{"formula": "La2Zn2SbAsO2", "sg": "P2/m", "xc": "HSEsol", "calculated band-gap energy [eV]": 1.2}
{"formula": "ScAl intermetallic", "sg": "P4", "xc": "r²SCAN", "remark": "the magnetic order is undecided", "net spin moment [μB per atom]": 0.0}
{"formula": "InClF2", "sg": "Cmcm", "xc": "HSE06+D3", "calculated band-gap energy [eV]": 4.7}
{"formula": "barium gallium telluride (BaGa2Te4)", "sg": "I422", "xc": "DD-r²SCANH with spin-orbit coupling", "calculated band-gap energy [eV]": 1.1}
{"formula": "CaSc2O4", "sg": "Cmcm", "case": "(130) surface", "xc": "RPBE", "E_ads(C) from RPBE [eV]": 5.21}
{"formula": "cesium gallium antimonide (CsGaSb4)", "sg": "Pnma", "xc": "r²SCAN", "bulk modulus [GPa]": 24}
{"formula": "H2Si2O3", "sg": "C2", "xc": "r²SCAN+D4", "bulk modulus [GPa]": 21}
{"formula": "AgCuZnSnSe4", "sg": "I-4", "xc": "r²SCAN+rVV10", "net spin moment [μB per atom]": 0.0}